With DD-PBE0 on HSE06 geometries, we obtain for the N_O-Zn_Ga associate in InGaZnO4 in P2/m, monoclinic (Ga and Zn ordered in rows, charge +3, spin 1/2, on the O site with 1 Ga and 3 In at a mean 2.15 Å, about C1 symmetry, nucleus: In with 5 O at 2.05 to 2.27 Å and 1 N at 2.28 Å, 2.28 Å from the atom with the most spin) a quadrupole coupling eQVzz/h of ¹¹⁵In of 149 MHz and a net spin on the atom (in its Voronoi cell) of 0.009 electrons.